Relaxed structures from a DFT study of atomic O adsorbed on Ru(0001) precovered with 4.9 C2H5 per nm²

They can include metastable forms and reference structures, such as a clean host or a free molecule. Learned potentials proposed many of the starting structures, and made any amorphous part.

A slab (C10H25ORu64), relaxed in rev-vdW-DF2 with the first 32 atoms held:
100
Lattice="10.8425 0 0 -5.4212 9.3898 0 0 0 22.5" pbc="T T F"
Ru 0 1.565 6
Ru 2.711 1.565 6
Ru 5.421 1.565 6
Ru 8.132 1.565 6
Ru -1.355 3.912 6
Ru 1.355 3.912 6
Ru 4.066 3.912 6
Ru 6.777 3.912 6
Ru -2.711 6.26 6
Ru 0 6.26 6
Ru 2.711 6.26 6
Ru 5.421 6.26 6
Ru -4.066 8.607 6
Ru -1.355 8.607 6
Ru 1.355 8.607 6
Ru 4.066 8.607 6
Ru 1.355 0.783 8.138
Ru 4.066 0.783 8.138
Ru 6.777 0.783 8.138
Ru 9.487 0.783 8.138
Ru 0 3.13 8.138
Ru 2.711 3.13 8.138
Ru 5.421 3.13 8.138
Ru 8.132 3.13 8.138
Ru -1.355 5.477 8.138
Ru 1.355 5.477 8.138
Ru 4.066 5.477 8.138
Ru 6.777 5.477 8.138
Ru -2.711 7.825 8.138
Ru 0 7.825 8.138
Ru 2.711 7.825 8.138
Ru 5.421 7.825 8.138
Ru 2.742 1.552 10.244
Ru -2.7 6.247 10.232
Ru 4.067 8.607 10.216
Ru -0.008 1.548 10.286
Ru 5.419 1.563 10.269
Ru 8.157 1.557 10.284
Ru -1.358 3.915 10.266
Ru 1.371 3.901 10.259
Ru 4.079 3.914 10.267
Ru 6.788 3.908 10.278
Ru -0.015 6.254 10.264
Ru 2.739 6.277 10.299
Ru 5.412 6.272 10.283
Ru -4.077 8.602 10.284
Ru -1.339 8.602 10.277
Ru 1.382 8.589 10.281
Ru 1.401 0.799 12.329
Ru 6.745 0.834 12.32
Ru -0.045 3.117 12.329
Ru 2.749 3.093 12.309
Ru 5.456 3.135 12.316
Ru 8.134 3.077 12.326
Ru 1.345 5.477 12.285
Ru 6.787 5.47 12.325
Ru -2.717 7.801 12.307
Ru 0.046 7.84 12.348
Ru 4.038 0.797 12.37
Ru 9.491 0.822 12.377
Ru -1.297 5.407 12.36
Ru 4.063 5.399 12.402
Ru 5.521 7.77 12.432
Ru 2.631 7.82 12.475
O 4.111 8.641 13.584
C 2.86 1.415 14.09
C -0.231 4.703 14.116
C -4.071 7.181 14.102
H -2.942 7.518 14.143
H 1.754 1.053 14.196
H -0.025 3.571 14.243
H 0.244 7.764 14.246
H 2.732 2.543 14.258
H 0.796 5.147 14.298
H 6.89 6.047 14.25
C 1.402 7.912 14.281
C 3.857 5.157 14.542
H 6.753 0.711 14.61
H 2.842 4.774 14.747
H 5.063 3.328 14.771
H 1.706 7.011 14.841
H 3.866 6.196 14.913
C 1.637 9.159 15.127
C 4.87 4.293 15.288
H -2.05 4.549 15.315
C 3.512 0.899 15.387
H 5.85 4.779 15.391
C -1.077 5.061 15.354
H -1.264 6.144 15.403
C 6.247 7.716 15.442
H -4.668 8.812 15.415
H -1.843 9.192 15.374
H 2.703 9.266 15.371
H 4.53 1.293 15.492
H 5.241 7.331 15.649
H 1.055 9.13 16.066
H 2.932 1.202 16.278
H 4.52 4.038 16.307
H -0.565 4.761 16.287
H -3.935 7.426 16.278

A slab (C10H25ORu64), relaxed in rev-vdW-DF2 with the first 32 atoms held:
100
Lattice="10.8425 0 0 -5.4212 9.3898 0 0 0 22.5" pbc="T T F"
Ru 0 1.565 6
Ru 2.711 1.565 6
Ru 5.421 1.565 6
Ru 8.132 1.565 6
Ru -1.355 3.912 6
Ru 1.355 3.912 6
Ru 4.066 3.912 6
Ru 6.777 3.912 6
Ru -2.711 6.26 6
Ru 0 6.26 6
Ru 2.711 6.26 6
Ru 5.421 6.26 6
Ru -4.066 8.607 6
Ru -1.355 8.607 6
Ru 1.355 8.607 6
Ru 4.066 8.607 6
Ru 1.355 0.783 8.138
Ru 4.066 0.783 8.138
Ru 6.777 0.783 8.138
Ru 9.487 0.783 8.138
Ru 0 3.13 8.138
Ru 2.711 3.13 8.138
Ru 5.421 3.13 8.138
Ru 8.132 3.13 8.138
Ru -1.355 5.477 8.138
Ru 1.355 5.477 8.138
Ru 4.066 5.477 8.138
Ru 6.777 5.477 8.138
Ru -2.711 7.825 8.138
Ru 0 7.825 8.138
Ru 2.711 7.825 8.138
Ru 5.421 7.825 8.138
Ru 2.739 1.552 10.243
Ru -1.339 3.9 10.246
Ru 4.066 8.611 10.214
Ru -0.012 1.56 10.264
Ru 5.414 1.564 10.264
Ru 8.145 1.554 10.288
Ru 1.36 3.908 10.268
Ru 4.079 3.912 10.265
Ru 6.78 3.902 10.284
Ru -2.694 6.246 10.259
Ru -0.002 6.251 10.273
Ru 2.737 6.28 10.283
Ru 5.412 6.272 10.28
Ru -4.077 8.597 10.283
Ru -1.347 8.608 10.278
Ru 1.374 8.593 10.286
Ru 1.384 0.817 12.323
Ru 6.724 0.829 12.316
Ru 2.722 3.102 12.305
Ru 5.43 3.127 12.318
Ru -1.332 5.434 12.343
Ru 1.362 5.475 12.292
Ru 6.754 5.48 12.317
Ru -2.732 7.81 12.312
Ru 0.035 7.831 12.341
Ru 4.031 0.804 12.377
Ru 9.492 0.786 12.357
Ru -0.06 3.126 12.366
Ru 8.157 3.081 12.357
Ru 4.046 5.403 12.39
Ru 5.507 7.773 12.433
Ru 2.614 7.81 12.47
O 4.091 8.628 13.591
C 2.841 1.404 14.094
C -1.228 3.824 14.077
C -4.104 7.178 14.112
H 1.733 1.046 14.194
H 8.539 3.422 14.246
H -1.385 4.972 14.227
H -2.977 7.506 14.158
H 0.195 7.715 14.222
H 2.716 2.528 14.27
H 6.844 6.042 14.256
C 1.364 7.767 14.272
C 3.754 5.187 14.518
H 2.72 4.826 14.689
H 6.826 0.518 14.772
H 4.933 3.344 14.789
H 1.583 6.801 14.762
H 3.771 6.225 14.887
C 1.657 8.925 15.225
C -0.477 3.389 15.349
C 4.733 4.311 15.296
C 3.494 0.869 15.383
H -0.391 2.292 15.381
H 0.539 3.812 15.367
H 5.712 4.794 15.424
C 6.2 7.711 15.447
H -4.716 8.808 15.418
H -1.875 9.161 15.363
H 4.519 1.247 15.485
H 2.726 8.956 15.479
H 5.192 7.324 15.643
H 1.071 8.84 16.158
H 2.924 1.173 16.28
H -1.005 3.72 16.262
H 4.353 4.066 16.307
H -3.989 7.425 16.289

A slab (C10H25ORu64), relaxed in rev-vdW-DF2 with the first 32 atoms held:
100
Lattice="10.8425 0 0 -5.4212 9.3898 0 0 0 22.5" pbc="T T F"
Ru 0 1.565 6
Ru 2.711 1.565 6
Ru 5.421 1.565 6
Ru 8.132 1.565 6
Ru -1.355 3.912 6
Ru 1.355 3.912 6
Ru 4.066 3.912 6
Ru 6.777 3.912 6
Ru -2.711 6.26 6
Ru 0 6.26 6
Ru 2.711 6.26 6
Ru 5.421 6.26 6
Ru -4.066 8.607 6
Ru -1.355 8.607 6
Ru 1.355 8.607 6
Ru 4.066 8.607 6
Ru 1.355 0.783 8.138
Ru 4.066 0.783 8.138
Ru 6.777 0.783 8.138
Ru 9.487 0.783 8.138
Ru 0 3.13 8.138
Ru 2.711 3.13 8.138
Ru 5.421 3.13 8.138
Ru 8.132 3.13 8.138
Ru -1.355 5.477 8.138
Ru 1.355 5.477 8.138
Ru 4.066 5.477 8.138
Ru 6.777 5.477 8.138
Ru -2.711 7.825 8.138
Ru 0 7.825 8.138
Ru 2.711 7.825 8.138
Ru 5.421 7.825 8.138
Ru 2.737 1.553 10.244
Ru -1.342 3.897 10.243
Ru 4.065 8.608 10.23
Ru -0.011 1.563 10.261
Ru 5.415 1.568 10.269
Ru 8.141 1.554 10.286
Ru 1.357 3.908 10.267
Ru 4.072 3.91 10.267
Ru 6.77 3.908 10.287
Ru -2.701 6.268 10.273
Ru -0.003 6.253 10.265
Ru 2.729 6.275 10.279
Ru 5.418 6.254 10.271
Ru -4.049 8.595 10.28
Ru -1.362 8.615 10.26
Ru 1.381 8.598 10.284
Ru 1.38 0.797 12.326
Ru 6.719 0.827 12.316
Ru 2.702 3.105 12.312
Ru 5.416 3.127 12.33
Ru 8.146 3.094 12.348
Ru -1.331 5.434 12.316
Ru 1.359 5.471 12.289
Ru 6.78 5.519 12.335
Ru 0.006 7.834 12.325
Ru 5.412 7.816 12.333
Ru 4.026 0.797 12.378
Ru 9.477 0.811 12.356
Ru -0.066 3.123 12.364
Ru 4.052 5.42 12.383
Ru -2.782 7.777 12.383
Ru 2.579 7.801 12.474
O 4.082 8.625 13.576
C 2.851 1.438 14.081
C -1.224 3.768 14.095
H 1.763 1.044 14.213
H 2.696 2.567 14.245
H 8.524 3.411 14.245
H 0.166 7.717 14.205
H -1.315 4.901 14.258
H 7.118 5.79 14.26
C -3.348 6.882 14.292
C 1.337 7.735 14.267
C 3.853 5.247 14.525
H 5.057 3.396 14.675
H 2.815 4.916 14.72
H -2.329 6.735 14.696
H 1.529 6.756 14.744
H 6.861 0.476 14.794
H 3.926 6.278 14.909
H 5.575 7.661 15.051
C 1.65 8.871 15.24
C 4.828 4.323 15.251
C -4.212 7.587 15.341
H -1.736 9.252 15.342
C 3.574 0.955 15.354
H 4.579 1.39 15.415
H -0.463 2.154 15.352
C -0.499 3.253 15.355
H 0.535 3.629 15.389
H 5.795 4.809 15.44
H -3.856 8.61 15.521
H 2.714 8.862 15.514
H 4.431 3.984 16.227
H 1.044 8.794 16.161
H 3.019 1.241 16.267
H -1.015 3.581 16.276
H 6.678 7.05 16.307

A slab (C10H25Ru64), relaxed in rev-vdW-DF2 with the first 32 atoms held:
99
Lattice="10.8425 0 0 -5.4212 9.3898 0 0 0 22.5" pbc="T T F"
Ru 0 1.565 6
Ru 2.711 1.565 6
Ru 5.421 1.565 6
Ru 8.132 1.565 6
Ru -1.355 3.912 6
Ru 1.355 3.912 6
Ru 4.066 3.912 6
Ru 6.777 3.912 6
Ru -2.711 6.26 6
Ru 0 6.26 6
Ru 2.711 6.26 6
Ru 5.421 6.26 6
Ru -4.066 8.607 6
Ru -1.355 8.607 6
Ru 1.355 8.607 6
Ru 4.066 8.607 6
Ru 1.355 0.783 8.138
Ru 4.066 0.783 8.138
Ru 6.777 0.783 8.138
Ru 9.487 0.783 8.138
Ru 0 3.13 8.138
Ru 2.711 3.13 8.138
Ru 5.421 3.13 8.138
Ru 8.132 3.13 8.138
Ru -1.355 5.477 8.138
Ru 1.355 5.477 8.138
Ru 4.066 5.477 8.138
Ru 6.777 5.477 8.138
Ru -2.711 7.825 8.138
Ru 0 7.825 8.138
Ru 2.711 7.825 8.138
Ru 5.421 7.825 8.138
Ru -2.699 6.246 10.237
Ru 4.067 8.604 10.232
Ru -0.004 1.545 10.279
Ru 2.735 1.546 10.251
Ru 5.426 1.558 10.277
Ru 8.153 1.562 10.275
Ru -1.359 3.916 10.272
Ru 1.37 3.898 10.255
Ru 4.077 3.92 10.274
Ru 6.787 3.909 10.276
Ru -0.016 6.256 10.269
Ru 2.738 6.266 10.279
Ru 5.413 6.267 10.264
Ru -4.075 8.606 10.273
Ru -1.34 8.6 10.279
Ru 1.375 8.595 10.264
Ru 1.366 0.777 12.339
Ru 6.791 0.813 12.323
Ru 9.486 0.765 12.321
Ru -0.041 3.118 12.329
Ru 2.742 3.09 12.312
Ru 5.447 3.13 12.323
Ru 8.124 3.095 12.323
Ru 1.345 5.471 12.282
Ru 6.782 5.468 12.325
Ru -2.72 7.799 12.309
Ru 4.028 0.791 12.372
Ru -1.297 5.41 12.368
Ru 4.065 5.431 12.405
Ru 2.662 7.848 12.385
Ru 5.484 7.793 12.379
Ru 0.051 7.852 12.354
C 2.851 1.383 14.102
C -0.214 4.72 14.114
C -4.149 7.206 14.082
H 1.746 1.028 14.209
H -0.013 3.588 14.248
H -3.028 7.543 14.16
H 2.73 2.506 14.279
H 0.818 5.162 14.283
H 6.814 6.078 14.255
H 0.403 7.785 14.262
C 1.557 7.949 14.257
C 3.857 5.079 14.533
H 6.868 0.748 14.611
H 5.115 3.27 14.675
H 2.851 4.662 14.72
H 1.89 7.049 14.802
H 3.84 6.095 14.957
C 1.796 9.2 15.105
C 4.893 4.207 15.237
H -2.023 4.596 15.332
H 2.869 9.34 15.305
C 3.516 0.844 15.384
H 5.858 4.716 15.367
C -1.045 5.099 15.356
H -1.222 6.185 15.391
C 6.102 7.763 15.39
H -4.753 8.862 15.368
H -1.86 9.136 15.361
H 4.544 1.217 15.475
H 5.066 7.428 15.531
H 1.259 9.151 16.073
H 4.549 3.885 16.239
H 2.958 1.151 16.287
H -0.528 4.808 16.288
H -4.154 7.438 16.27
